First-principles data

Q: What does ωB97M-V//ωB97X-D3(BJ) give for the ionizing electron–TiF₄(OH₂) collision in the gas phase that yields the TiF₄ cation, a neutral H₂O fragment and 2 free electrons (remark: not checked against measurements)?
A: The minimum energy thermochemically required for the reaction at 0 K is 14.86 eV.

Q: What does HSE06 on r²SCAN geometries give for aluminum interstitial in amorphous Zn₂SiO₄ (charge state q = +1, electron chemical potential at midgap, average over the cells' most stable sites) (remark: not checked against measurements; a learned potential made the glass; charge or spin leaves the guest in some cells)?
A: The insertion energy relative to an isolated Al atom is -7.29 eV.

Task: estimate the r²SCAN-D4//ωB97X-D3(BJ) result for the homogeneous gas reaction in which GeCl₄ and SiH₃N(CH₃)₂ swap ligands to yield GeCl₃N(CH₃)₂ and SiH₃Cl (remark: not checked against measurements; part of the path wasn't followed, so the barrier may be higher).
Answer: singlet TS enthalpy relative to isolated reactants (T = 298 K) 51.6 kJ/mol

Task: estimate the B3LYP-D4/C-PCM result for the third transition state in the aqueous cleavage of the Si-N bond of Si(SiH3)(NH2)2-NHSiH3 (a cluster model of silicon-rich nitride) by acid hydrolysis with H3O⁺ (3 further explicit waters, etchant at 1 mol/L, associative path; at this point: H transfer).
Answer: length of the Si–N bond to the leaving group 1.815 angstrom and magnitude of the imaginary vibrational frequency 881 cm⁻¹

Task: estimate the ωB97M-V/C-PCM//B3LYP-D4 result for the aqueous-phase B–O bond-breaking reaction between HF and [BF(OH)₂-OH]⁻ (3 additional explicit water molecules, 1 M etchant, dissociative pathway) (remark: this method missed its lab check).
Answer: Gibbs free energy barrier at 25 °C (largest rise from the reactants or any preceding minimum) 31.7 kJ/mol and log10 of the Eyring rate constant per bond (s⁻¹) at 25 °C and 1 M etchant 7.2

Q: What does hybrid DFT (HSE06) give for ZrO₂:Ce (Pca2₁, Ce on 18.8% of cation sites) (stress-free, Zr₂₆Ce₆O₆₄ SQS supercell, one configuration)?
A: The average clamped static dielectric constant is 30.2, the static dielectric constant along the long a axis at fixed strain is 23.4, the static dielectric constant along b at fixed strain is 30.2 and the low-frequency dielectric constant along [001], the polar axis, at constant strain is 37.0.

Task: estimate the r²SCAN+rVV10//rev-vdW-DF2 result for SiH4 adsorbed on Ni-terminated δ-Ni2Si(100) (axes b < a < c) precovered with 1.9 (EtCp) per nm² (slab area 1.57 × 10⁻¹⁴ cm² per cell) (remark: the same calculation in rev-vdW-DF2 missed its lab check on clean surfaces; it may split as it lands).
Answer: adsorption energy E_ads (negative = bound) -1.51 eV

Task: estimate the r²SCAN+rVV10 result for a free-standing (001) film of 4 cation layers cut from α-PbO2-type (Pbcn) GeO2 (indexed on a 4.3 × 5.3 × 4.8 Å cell, bare) (remark: this method missed its lab check; it may have no barrier to the lower form; only metastable).
Answer: surface relaxation of the metal-layer spacing d_1,2 compared with the bulk crystal (first layer outermost, mean of both surfaces) -3.0 % and surface relaxation of the metal-layer spacing d_2,3 compared with the bulk crystal (first layer outermost, mean of both surfaces) 1.9 %

Task: estimate the HSE06 (partly with r²SCAN force constants) + T-matrix and Boltzmann transport result for P on Hf's site in monoclinic HfO2 in P21/c (charge -1, P relaxed off the site, no free-carrier scattering, averaged over directions) (remark: the same calculation in r2SCAN missed its lab check on dopants that give free carriers; the defect's scattering is probably a little low; the host's anharmonic force constants fit less well than usual).
Answer: κ_ph (T = 300 K, n_def = 1 × 10¹⁷ cm⁻³) 13.1 W m⁻¹ K⁻¹, lattice thermal conductivity at room temperature for a defect concentration of 1 × 10¹⁸ cm⁻³ 13.0 W m⁻¹ K⁻¹, k_L (300 K, defect conc. 1e19 cm⁻³) 12.8 W m⁻¹ K⁻¹, κ_L at room temperature with 1 × 10²⁰ defects/cm³ 10.9 W m⁻¹ K⁻¹ and lattice thermal conductivity at room temperature for a defect concentration of 1 × 10²¹ cm⁻³ 6.11 W m⁻¹ K⁻¹

Q: What does transition-state theory on RPBE//r²SCAN+rVV10 give for the reaction SiH4(g) → SiH3* + H* (dissociative adsorption) at the two atoms of one dimer (bare Si and bare Si) on clean Si(001)-(2×1) with a subsurface Ga atom under the reaction site (slab model with a 2.36 nm² lateral cell) (remark: r2SCAN+rVV10 missed its lab check on barriers)?
A: The log10 r (r in s⁻¹ per free site), from the gas phase at 1 Torr and 400 °C is -0.5, the log10 r (r in s⁻¹ per free site), from the gas phase at 1 Torr and 600 °C is 0.3, the log10 r (r in s⁻¹ per free site), from the gas phase at 1 Torr and 800 °C is 0.8 and the log10 r (r in s⁻¹ per free site), from the gas phase at 1 Torr and 1000 °C is 1.2.

Task: estimate the PBE0-D3(BJ)//ωB97X-D3(BJ) result for the removal of one chlorine atom from an isolated SnCl₃I molecule to leave SnCl₂I (remark: not checked against measurements).
Answer: dissociation energy at 0 K 3.41 eV

Task: estimate the transition-state theory on optB88-vdW//r²SCAN+rVV10 result for tricarbonyl(trimethylenemethane)ruthenium adsorbed on a full inhibitor layer of iodoethane (bound by EtI → C2H4* + I* + ½ H2; 2.5 per nm²), less one molecule per cell, on clean Ru(0001) (1.57 nm² of surface per supercell) (remark: not checked against measurements; the inhibitors move aside, over an unknown barrier; with estimated vibrations).
Answer: Arrhenius activation energy for molecular desorption (250 °C) 2.74 eV, log10 of the rate constant for non-dissociative desorption in s⁻¹ at 150 °C -14.5, log10 of the rate constant for non-dissociative desorption in s⁻¹ at 250 °C -8.2 and log10 of the rate constant for non-dissociative desorption in s⁻¹ at 350 °C -4.0

Task: estimate the r²SCAN on r²SCAN+rVV10 geometries result for one He atom in amorphous phase of Al₂SiO₅ (guest in the most stable position of one cell, its centre 2.96 Å from the nearest atom of the empty glass, nearest guest–host pair He–O at 2.97 Å) (remark: not checked against measurements; a learned potential made the glass).
Answer: incorporation energy relative to the isolated gas species (negative if bound) 0.00 eV

Q: What does ωB97M-V//r²SCAN+rVV10 give for Cl₂/H/Si₀.₅Ge₀.₅(100)-(2×1) with 1 ML H, i.e. one H per surface dimer atom (molecular adsorbate, areal density 0.82 nm⁻²) (remark: not checked against measurements; one random arrangement of the alloy; at best metastable, as a reacted form is lower in r2SCAN+rVV10)?
A: The adsorption energy (negative if bound) is -0.12 eV.

Q: What does r²SCAN+rVV10 give for SiH(NMe2)3 adsorbed on bare Rh(111) (molecular adsorbate, areal density 1.01 nm⁻²) (remark: partly dissociated, with a bond stretched by over 18%; at best metastable, as a reacted form is lower in r2SCAN+rVV10)?
A: The slab deformation energy is 0.20 eV, the deformation energy of the adsorbate is 5.83 eV, the adsorbate-surface interaction energy relative to the deformed fragments is -8.68 eV and the E_ads,nl (nonlocal dispersion part of the adsorption energy) is -1.15 eV.

Q: What does r²SCAN+rVV10 give for the etch step SF4(g) → F (on 1 Ti) + SF3 (on 1 O) (SF4 breaking its S-F bond) on bare anatase TiO2(101) (1.16 nm² cell)?
A: The zero-point energy term in the adsorption energy of the pre-reaction complex is 0.02 eV and the vibrational zero-point correction to the product energy with respect to the infinitely separated reactants is 0.01 eV.